We ran rev-vdW-DF2//r2SCAN+rVV10 on the reaction [C4H9S]* + SiH3(NiPr2) → NiPr2* + [C4H9S]SiH3 (SiH3(NiPr2) = (diisopropylamino)silane) at a full inhibitor layer of butanethiol (bound by BuSH → C4H9S* + ½ H2; 5.7 per nm²), less one molecule per cell, on Ru (0001), bare (1.57 nm² cell) (remark: not checked against measurements; from a constrained structure, not a true saddle) and found that its apparent barrier (transition state vs. separated reactants) is 3.31 eV and its activation energy from the adsorbed state is 3.83 eV. When NH3 adsorbed on bare Si(111), with adatoms and rest atoms (2×2) (coverage 0.65 per nm², intact) is calculated with RPA+rSE@PBEsol//r2SCAN+rVV10 (remark: this method missed its lab check), the energy of adsorption, negative when adsorption is favorable is -0.89 eV. We ran ωB97X-D3(BJ) on the reactant complex of the gas-phase reaction Si(CH3)3(N(CH3)2) + cyclo[OSiH2OSiH2] → Si(CH3)3(OSiH2OSiH2N(CH3)2) (singlet; second reactant: a molecular model of a siloxane ring of two Si; surface modeled: silica) and found that its ΔS with respect to the free reactants at 298 K and 1 bar is -192.4 J/(mol K) and its Σq_Hirshfeld (atoms of reactant 1) is 0.28 e. When a C atom (in C5H13OSi; bonded to 3 H and C; one of 2 alike) of the adsorbed product of the step O-SiMe2(NMe2)* + iPrOH → O-SiMe2(OiPr)* + HNMe2 (earlier: SiMe2(NMe2)2 binds at O-H and loses NMe2 as HNMe2) on α-cristobalite SiO2 (101) with silanol number αOH = 4.9 nm⁻² (single silanols) (coverage 0.61 per nm²) is calculated with r2SCAN ΔSCF on r2SCAN+rVV10 geometries (remark: its lab check passed, but had no case like this; the product may have lower forms), the binding energy Eb of the carbon 1s level with respect to the vacuum level of the surface without adsorbates (calibrated to one measured line) is 290.52 eV. When polar orthorhombic (Pca21) ZrO2 with Sr on 3.12% of the cation sites and Ta on 6.25% of the cation sites (stress-free, one quasi-random Zr29Ta2SrO64 cell, single domain, axis 1 the long one and 3 along the polarization as counted from fluorite) is calculated with r2SCAN+rVV10 (remark: not checked against measurements), the piezoelectric charge coefficient (d33) is -2.7 pm/V, the piezoelectric charge coefficient (d31) is -3.1 pm/V, the piezoelectric charge coefficient (d32) is -2.9 pm/V, the piezoelectric charge coefficient (d15) is -2.7 pm/V, the piezoelectric charge coefficient (d24) is 9.2 pm/V and the effective d33,f of a film clamped by its substrate, along c is -4.67 pm/V. When 6.25 cat.% Y-doped monoclinic (P21/c) HfO2 with charge-compensating vacancies on 1.56% of the oxygen sites and the dopants filling consecutive cation planes perpendicular to the c axis of the polar phase (stress-free, Hf30Y2O63 cell) is calculated with PBEsol (remark: not checked against measurements), the ⟨ε∞⟩ is 4.87. We ran PBE0-D3(BJ) on the gas-phase reaction Ga(NMe2)3 + H2S → Ga(NMe2)2(SH) + HNMe2 (remark: not checked against measurements; the reactants first form a complex; the barrier from the reactants' complex may be much higher) and found that its Δ‡H (one step, 298 K, from separated reactants) is -16.1 kJ mol⁻¹ and its ΔS‡ (298 K, 1 bar), one step, relative to separated reactants is -154 J/(mol K). When a surface W atom (bonded to 10 W, and to N of the adsorbate; level with the adsorbate-free surface's top heavy atom) beside intact adsorbed trisilylamine on bare W(110) (coverage 0.88 per nm²) is calculated with r2SCAN+rVV10 (remark: partly dissociated, with a bond stretched by over 18%; at best metastable, as a reacted form is lower), the min. W-W bond distance is 2.68 Å, the longest W–W bond length is 3.14 Å and the r(W_surf–N_ads) is 2.26 Å. When the gas-phase dissociative electron attachment e⁻ + LaCp2 → LaCp + Cp⁻ is calculated with r2SCAN-D4//ωB97X-D3(BJ) (remark: not checked against measurements; a ground state's spin is unsure), the minimum energy thermochemically required for the reaction at 0 K is 2.38 eV. We ran HSE06 on an O vacancy near the interface of HfO2/SiO2 on Si(001) (2.7 Å into the amorphous HfO2 from interface 2, the first interface of SiO2 with HfO2, at a site bonded to 3 Hf) (remark: one site in one model) and found that its total spin magnetization in charge state +2 is 0.00 Bohr magnetons and its shortest Hf-Hf distance across the vacancy in charge state +2 is 3.68 Å. We ran scalar-relativistic r2SCAN on an isolated pair of neutral La and Hf atoms (lowest electronic state found, head-on collision, by centre-of-mass energy) (remark: not checked against measurements; r2SCAN's free La atom has a configuration that isn't the lowest in CCSD(T); lacks spin-orbit coupling, which matters here) and found that its minimum internuclear distance at a collision energy of 1 eV is 2.001 Å, its minimum internuclear distance at a collision energy of 3 eV is 1.915 Å, its minimum internuclear distance at a collision energy of 10 eV is 1.744 Å, its minimum internuclear distance at a collision energy of 30 eV is 1.525 Å and its minimum internuclear distance at a collision energy of 100 eV is 1.249 Å. We ran HSE06 on Cr_i in β-trisilicon tetranitride and found that its nearest-neighbor Cr-N distance (charge state +2) is 2.32 Å, its nearest-neighbor Cr-N distance (charge state +1) is 2.34 Å, its nearest-neighbor Cr-N distance (charge state -1) is 2.34 Å and its nearest-neighbor Cr-N distance (charge state -3) is 2.06 Å.